{"formula": "α-quartz SiO2(10-10) with 7.6 vicinal silanols per nm², after replacing 2.3 OH per nm² by Cl", "case": "reaction OH(surface) + HCl(g) → Cl(surface) + H2O(g), surface unit cell of 1.31 nm²", "xc": "HSE06//r2SCAN+rVV10", "remark": "not checked against measurements", "average reaction energy from zero to this coverage [eV]": 0.53, "mean energy change of the reaction on going from 0.8 nm⁻² to this coverage [eV]": 0.51}
{"formula": "initially bare diamond(100), with symmetric dimers (2×1), after adsorbing 1.0 HF per nm²", "case": "reaction HF(g) → HF(surface, split or whole), 1.01 nm² cell", "xc": "RPBE//r2SCAN+rVV10", "remark": "r2SCAN+rVV10 missed its lab check on metals; r2SCAN+rVV10's magnetism here may be an artefact", "average reaction energy from zero to this coverage [eV]": -2.71}
{"formula": "(111) surface of CoSi₂, terminated by a Si-Co-Si trilayer and initially bare, after adsorbing 16.4 N per square nanometre", "case": "reaction 1/2 N2(g) → N(surface), surface unit cell of 1.10 nm²", "xc": "RPBE//r2SCAN+rVV10", "remark": "not checked against measurements; a rebuilt layer, which a real surface needn't reach; r2SCAN+rVV10's magnetism here may be an artefact", "average reaction energy from zero to this coverage [eV]": -0.75, "mean energy change of the reaction on going from 12.8 nm⁻² to this coverage [eV]": -0.64}
{"formula": "clean (2×2) adatom-reconstructed Si(111) surface, with rest atoms, after uptake of 5.2 I atoms/nm²", "case": "reaction 1/2 I2(g) → I(surface), surface unit cell of 1.53 nm²", "xc": "rev-vdW-DF2//r2SCAN+rVV10", "remark": "r2SCAN+rVV10 missed its lab check on metals; a rebuilt layer, which a real surface needn't reach", "average reaction energy from zero to this coverage [eV]": -1.82, "mean energy change of the reaction on going from 3.9 nm⁻² to this coverage [eV]": -1.69}
{"formula": "(2×1)-reconstructed Ge(100) with one Cl on every dimer atom after Cl→F exchange of 1.6 per nm²", "case": "reaction Cl(surface) + 1/2 F2(g) → F(surface) + 1/2 Cl2(g), surface unit cell of 1.28 nm²", "xc": "rev-vdW-DF2//r2SCAN+rVV10", "remark": "r2SCAN+rVV10 missed its lab check on metals", "average reaction energy from zero to this coverage [eV]": -1.47}
{"formula": "initially bare Nb(110), after adsorbing 4.3 H per nm²", "case": "reaction 1/2 H2(g) → H(surface), 0.92 nm² cell", "xc": "r2SCAN+rVV10", "remark": "this method missed its lab check", "average reaction energy from zero to this coverage [eV]": -1.09, "mean energy change of the reaction on going from 3.3 nm⁻² to this coverage [eV]": -1.09}
{"formula": "clean Si₀.₅Ge₀.₅(100)-p(2×2) with asymmetric dimers after uptake of 4.9 Cl/nm²", "case": "reaction Cl(g) → Cl(surface), surface unit cell of 1.23 nm²", "xc": "r2SCAN+rVV10", "remark": "this method missed its lab check on metals; one random arrangement of the alloy", "average reaction energy from zero to this coverage [eV]": -3.85}
{"formula": "hydroxylated MgO(111), with 13.1 bridging OH per nm², after adsorbing 6.6 HCl per nm²", "case": "reaction HCl(g) → HCl(surface, split or whole), 0.92 nm² cell", "xc": "rev-vdW-DF2//r2SCAN+rVV10", "remark": "not checked against measurements; a rebuilt layer, which a real surface needn't reach", "average reaction energy from zero to this coverage [eV]": -0.80, "mean energy change of the reaction on going from 4.4 nm⁻² to this coverage [eV]": -0.84}
{"formula": "N-adsorbed Al(100) (θ = 18.9 N/nm², initially adsorbate-free surface)", "case": "reaction 1/2 N2(g) → N(surface), surface unit cell of 1.27 nm²", "xc": "RPBE//r2SCAN+rVV10", "remark": "r2SCAN+rVV10 missed its lab check; a rebuilt layer, which a real surface needn't reach", "average reaction energy from zero to this coverage [eV]": -1.71, "mean energy change of the reaction on going from 12.6 nm⁻² to this coverage [eV]": -1.88}
{"formula": "S adsorbed on clean ZrN(100), coverage 9.5 nm⁻²", "case": "reaction 1/2 S2(g) → S(surface), surface unit cell of 0.84 nm²", "xc": "rev-vdW-DF2//r2SCAN+rVV10", "remark": "not checked against measurements; a rebuilt layer, which a real surface needn't reach; the slab may be too thin", "average reaction energy from zero to this coverage [eV]": -2.06, "mean energy change of the reaction on going from 7.2 nm⁻² to this coverage [eV]": -1.56}
{"formula": "4H-SiC(112̄0), clean before adsorbing 7.5 F nm⁻²", "case": "reaction F(g) → F(surface), surface unit cell of 1.07 nm²", "xc": "r2SCAN+rVV10", "remark": "this method missed its lab check on metals", "average reaction energy from zero to this coverage [eV]": -5.60}
{"formula": "Br adsorbed on clean InP(110), coverage 16.3 nm⁻²", "case": "reaction Br(g) → Br(surface), surface unit cell of 1.47 nm²", "xc": "RPBE//r2SCAN+rVV10", "remark": "r2SCAN+rVV10 missed its lab check on metals; a lower structure may exist; a rebuilt layer, which a real surface needn't reach", "average reaction energy from zero to this coverage [eV]": -1.90}